[r2SCAN with HSE06 band edges] hafnon (HfSiO4), Be at the Si position (Be_Si), each chemical potential set to the energy per atom of the pure element (remark: not checked against measurements): defect formation energy E^f for a mid-gap Fermi level = 2.14 eV, equilibrium charge state for a mid-gap Fermi level = -2 e
[hybrid DFT (HSE06)] α-quartz GeO2, Br at the O position (Br_O), each chemical potential set to the energy per atom of the pure element (remark: not checked against measurements): defect formation energy E^f for a mid-gap Fermi level = 2.66 eV, equilibrium charge state for a mid-gap Fermi level = 1 e, charge-state +3 formation energy (EF at the VB maximum) = -1.52 eV, charge-state +1 formation energy (EF at the VB maximum) = -0.14 eV, charge-state -1 formation energy (EF at the VB maximum) = 9.46 eV
[hybrid DFT (HSE06)] GaAl7N8 [Cm, No. 8], Pt at the Ga position (Pt_Ga), ordered alloy, chemical potentials referenced to the elemental phases (remark: a hybrid suits this metal reservoir poorly; not checked against measurements): defect formation energy E^f for a mid-gap Fermi level = 5.79 eV, equilibrium charge state for a mid-gap Fermi level = 0.00 e, charge-state +2 formation energy (EF at the VB maximum) = 3.72 eV, charge-state +1 formation energy (EF at the VB maximum) = 4.27 eV, charge-state 0 formation energy (EF at the VB maximum) = 5.79 eV, charge-state -1 formation energy (EF at the VB maximum) = 8.60 eV
[hybrid DFT (HSE06)] Si2CN4 [Aea2, No. 41], Er at the Si position (Er_Si), each chemical potential set to the energy per atom of the pure element (remark: the guest's 4f shell is frozen; not checked against measurements): defect formation energy E^f for a mid-gap Fermi level = 0.27 eV, equilibrium charge state for a mid-gap Fermi level = -1 e, charge-state +3 formation energy (EF at the VB maximum) = 0.23 eV, charge-state -1 formation energy (EF at the VB maximum) = 3.17 eV
[rev-vdW-DF2 with HSE06 band edges] normal spinel MgAl2O4, Sr at the Mg position (Sr_Mg), each chemical potential set to the energy per atom of the pure element (remark: not checked against measurements): defect formation energy E^f for a mid-gap Fermi level = 2.30 eV, equilibrium charge state for a mid-gap Fermi level = 0.00 e
[rev-vdW-DF2 with HSE06 band edges] MgZn7Se8 [F-43m, No. 216], Pd at the Zn position (Pd_Zn), ordered alloy, Wyckoff 4b, NN: 4 Se, d_avg = 2.47 Å, Δμi = 0 vs. pure elements (remark: not checked against measurements): defect formation energy E^f for a mid-gap Fermi level = 2.50 eV, equilibrium charge state for a mid-gap Fermi level = 0.00 e
[rev-vdW-DF2 with HSE06 band edges] luzonite Ga3AlAs4 [P-43m], Bi on As's site, an ordered alloy, with the pure elements as reservoirs (remark: not checked against measurements): defect formation energy E^f for a mid-gap Fermi level = 1.45 eV, equilibrium charge state for a mid-gap Fermi level = 0.00 e
[rev-vdW-DF2 with HSE06 band edges] Zn2SnO4 [P4122, No. 91], Co at the Sn position (Co_Sn), each chemical potential set to the energy per atom of the pure element (remark: not checked against measurements): defect formation energy E^f for a mid-gap Fermi level = 2.38 eV, equilibrium charge state for a mid-gap Fermi level = 0.00 e
[r2SCAN+rVV10 with HSE06 band edges] rhombohedral Bi2Te3, Ni interstitial (Ni_i), each chemical potential set to the energy per atom of the pure element (remark: a lower state may be missing; not checked against measurements): defect formation energy E^f for a mid-gap Fermi level = 0.89 eV, equilibrium charge state for a mid-gap Fermi level = 1 e
[hybrid DFT (HSE06)] zircon-type ZrSiO4, C at the Si position (C_Si), each chemical potential set to the energy per atom of the pure element (remark: not checked against measurements): defect formation energy E^f for a mid-gap Fermi level = 6.16 eV, equilibrium charge state for a mid-gap Fermi level = 0.00 e, charge-state +2 formation energy (EF at the VB maximum) = 4.09 eV, charge-state +1 formation energy (EF at the VB maximum) = 4.84 eV, charge-state 0 formation energy (EF at the VB maximum) = 6.16 eV
[hybrid DFT (HSE06)] MgZnSe2 [P-4m2, No. 115], Si at the Mg position (Si_Mg), ordered alloy, chemical potentials referenced to the elemental phases (remark: not checked against measurements): defect formation energy E^f for a mid-gap Fermi level = 2.95 eV, equilibrium charge state for a mid-gap Fermi level = 2 e, charge-state +2 formation energy (EF at the VB maximum) = 0.01 eV, charge-state 0 formation energy (EF at the VB maximum) = 4.11 eV
[r2SCAN+rVV10 with HSE06 band edges] rock-salt PbSe, Ru at the Pb position (Ru_Pb), each chemical potential set to the energy per atom of the pure element (remark: not checked against measurements): defect formation energy E^f for a mid-gap Fermi level = 2.78 eV, equilibrium charge state for a mid-gap Fermi level = 1 e